Computed values

Within RPBE on rescaled r2SCAN geometries, the V_N–B complex in hexagonal Ti2AlN (P63/mmc) (B next to 6 Ti, including the vacancy's formation, B taken from α-rhombohedral B, removed N referred to the pure element) (remark: not checked against measurements) is found to have a solution energy without ZPE correction of 2.28 eV.
Within G0W0@ωB97X-D3(BJ)//ωB97X-D3(BJ), gaseous La(iPrCp) (name: (isopropylcyclopentadienyl)lanthanum) (remark: not checked against measurements; a ground state's spin is unsure; spin-contaminated) is found to have an ionisation energy of occupied level 7, counted from the highest, degenerate levels grouped of 12.9 eV, an ionisation energy of occupied level 8, counted from the highest, degenerate levels grouped of 13.5 eV, an ionisation energy of occupied level 9, counted from the highest, degenerate levels grouped of 14.2 eV, an ionisation energy of occupied level 10, counted from the highest, degenerate levels grouped of 14.6 eV, an ionisation energy of occupied level 11, counted from the highest, degenerate levels grouped of 15.4 eV and an ionisation energy of occupied level 12, counted from the highest, degenerate levels grouped of 16.6 eV.
Within r2SCAN, an O atom (bonded to 2 Ga and 1 Zn; 2.76 Å from the defect) at an O vacancy with one H 2.8 Å away (charge -1; as H on metal; the missing O was bonded to 3 Ga; the metals nearest to the vacant site are Ga at 1.5 Å, Ga at 1.6 Å, Ga at 2.3 Å, Ga at 2.9 Å and Ga at 3.1 Å) in amorphous GaZnO_x (Ga/Zn = 5/1) (remark: not checked against measurements; a learned potential made the glass; metals trap two of the electrons; without the cell's charged background, about 0.2 eV higher per unit of positive charge; with the core hole its sign may differ) is found to have an initial-state O 1s binding energy relative to the average for oxygen in the defect-free film of 0.00 eV and a defect-induced initial-state shift in the O 1s binding energy of the same atom of -0.15 eV.
An N atom (bonded to 4 Ga at 1.86 to 2.01 Å; 3.2 Å from the defect's centre; 6.1 Å into the GaN from the interface at the N face (000-1) of GaN) at an N vacancy (charge +3; 6.2 Å into the GaN from the interface at the N face (000-1) of GaN) in a stack of Al0.25Ga0.75N grown pseudomorphically on GaN(0001) was studied in PBEsol ΔSCF on HSE06 geometries (remark: atoms' shifts narrowly missed their lab check; one small model of the interface; the alloy is an ordered stand-in), where its N 1s core-level shift (CLS) from the mean binding energy inside the GaN in the absence of the defect equals 1.14 eV, its initial-state contribution to the N 1s core-level shift relative to the mean line position inside defect-free GaN equals 1.27 eV and its screening contribution to the N 1s core-level shift, referenced to the average inside the GaN without the defect equals -0.13 eV.
the gas-phase dissociative ionization e⁻ + MnCp(CO)(OH2) → Mn(CO)(OH2)⁺ + Cp + 2 e⁻ was studied in B2GP-PLYP-D3(BJ)//ωB97X-D3(BJ) (remark: not checked against measurements; a ground state's spin is unsure; spin-contaminated), where its thermochemical threshold at 0 K equals 8.91 eV.
Within HSE06, a pair made of Sc-site Zr and an O monovacancy in C-type scandium(III) oxide (in its lowest form at each charge) (remark: not checked against measurements) is found to have a shift of the defect formation energy on -1.5% hydrostatic volume change, q = +1, Fermi level pinned at the valence band maximum of 24 meV, a shift of the defect formation energy on +1.5% hydrostatic volume change, q = +1, Fermi level pinned at the valence band maximum of -28 meV, a change in defect formation energy at -2% biaxial strain in the (001) plane, most favorable orientation, charge state +1, Fermi level at the VBM of 67 meV, a change in defect formation energy at +2% biaxial strain in the (001) plane, most favorable orientation, charge state +1, Fermi level at the VBM of 13 meV, a strain-induced shift in formation energy for the lowest-energy defect orientation, uniaxial stress along [110], -1% strain, q = +1, E_F = E_VBM of 10 meV and a strain-induced shift in formation energy for the lowest-energy defect orientation, uniaxial stress along [110], +1% strain, q = +1, E_F = E_VBM of 2 meV.
Within r2SCAN+rVV10, the band of the rock of CH3 bonded to C (mixed with the skeletal bend at N bonded to two C and Hf; the 7th highest in wavenumber of 7 such; one mode per cell) at the reacting site after the step O-H* + Hf(NEt2)4 → O-Hf(NEt2)3* + HNEt2 on Q³ α-cristobalite SiO2(101) surface (4.9 SiOH nm⁻²) (1.6 nm² cell) (remark: such values missed their lab check in r2SCAN+rVV10; the product may have lower forms; less sure, as it couples to atoms that were held) is found to have a harmonic frequency of 374 cm-1 and a harmonic wavenumber with deuterium substituted for hydrogen of 321 cm-1.
SiI adsorbed on the Si-terminated TaSi2(10-12) surface precovered with 7.9 Si atoms/nm² (1.53 nm² cell) was studied in rev-vdW-DF2 (remark: the surface itself rearranges), where its shortest bond from adsorbate Si to surface Si equals 2.29 Å and its adsorbate Si–I bond length equals 2.47 Å.
Bi_6 on clean Ge(100)-p(2×2) with buckled dimers (lowest form found, unreacted with the surface) was studied in PBEsol (remark: the same calculation in r2SCAN+rVV10 missed its lab check; may include a change of the surface itself), where its average adatom–adatom binding energy per atom of the cluster, isolated-adatom reference (positive = attractive) equals 0.62 eV and its binding energy of one atom to the rest of the adsorbed cluster, relative to an isolated adatom (positive if bound) equals 1.31 eV.
Ru interstitial at the perfect screw dislocation in cubic Si (elemental silicon) (Fd-3m) (Burgers vector 1/2⟨110⟩, line along ⟨110⟩, core structure: glide set, reconstructed with a double period, one defect per 15.4 Å of line) was studied in HSE06 on r2SCAN geometries (remark: not checked against measurements), where its thermodynamically stable defect charge state at the core, midgap Fermi level equals 0.00 e, its most stable charge state in the bulk with the Fermi level at mid-gap equals 0.00 e, its charge transition level ε(+1/0) in the bulk, relative to the VBM equals 0.12 eV and its charge transition level ε(0/-1) in the bulk, relative to the VBM equals 1.14 eV.
C_Ga near the Al2O3/GaN(0001) interface (1.3 Å into the GaN from interface 1, the Ga face, (0001), of GaN against Al2O3) was studied in HISS (remark: one site in one model; a metastable level in HSE06; includes a wider rearrangement of the stack; the same calculation in HSE06 missed its lab check), where its (-1/-2) charge transition level above the VBM of GaN equals 3.40 eV and its (-2/-3) charge transition level above the VBM of GaN equals 3.36 eV.
Within r2SCAN, a Ga atom (neighbours O at 1.80, 1.88 and 2.01 Å; H at 1.57 Å; nearest metal In at 3.18 Å; 1.57 Å from the defect) at an O vacancy holding one H (charge -1; as H on metal; the missing O was bonded to 1 In, 1 Ga and 2 Zn; nearest metals Ga at 1.8 Å, Zn at 2.1 Å, In at 2.4 Å, Zn at 2.7 Å and Ga at 3.2 Å) in a-In–Ga–Zn–O with cation ratio In:Ga:Zn = 3:2:1 (remark: such values missed their lab check; a learned potential made the glass; it may ionize in a larger cell; metals trap two of the electrons, and in HSE06 such forms are almost never as stable as charge +1; the sign means little, as η is near 1) is found to have a ⁷¹Ga quadrupolar coupling constant C_Q of -26.4 MHz and an asymmetry parameter η of the electric field gradient tensor of 0.92.
Within r2SCAN, an added Na atom in a-WSi2 (relaxed from the largest voids, mean over sites) (remark: not checked against measurements; a learned potential made the glass) is found to have a solution energy relative to bulk Na of 0.83 eV.
the aqueous-phase reaction between CH3C(O)OOH and Si(OH)3(SiH2F) forming CH3COOH and Si(OH)3(OSiH2F) (undissociated molecules at 1 mol/L in pure water, no explicit solvent) was studied in ωB97M-V/C-PCM//B3LYP-D4 (remark: checked against only a few measurements), where its ΔG at 25 °C equals -585.5 kJ/mol.
Within transition-state theory with Eckart tunneling on PBE0-D3(BJ)//ωB97X-D3(BJ), the vapor-phase conversion of RuH3(O)F and SiH4 into RuH4(O) and SiH3F by exchange of ligands (remark: not checked against measurements; a species has a lower, rearranged form) is found to have a log10 rate constant (cm3 molecule-1 s-1, 100 °C, high-P limit) of -15.3, a log10 rate constant (cm3 molecule-1 s-1, 200 °C, high-P limit) of -14.9, a log10 rate constant (cm3 molecule-1 s-1, 300 °C, high-P limit) of -14.5 and a log10 rate constant (cm3 molecule-1 s-1, 400 °C, high-P limit) of -14.3.
Migration of the Ru interstitial in zinc-blende aluminium arsenide (F-43m) (path: the lowest for long-range travel, charge 0) was studied in HSE06 (remark: not checked against measurements), where its activation energy for migration equals 1.44 eV, its ΔV_m (> 0 if the migration barrier rises under compression) equals 8.5 Å³, its biaxial strain sensitivity of the activation energy for migration, (001) plane, tension positive, signed minimum over orientations equals -66 meV/%, its maximum ∂E_m/∂ε_biax over orientations, (001) plane, tensile strain positive equals -23 meV/%, its minimum strain derivative of the migration barrier over orientations, uniaxial stress along [110] (tensile strain positive) equals -34 meV/% and its largest (most positive) strain coefficient of the migration energy among orientations, under uniaxial tension along [110] equals -5 meV/%.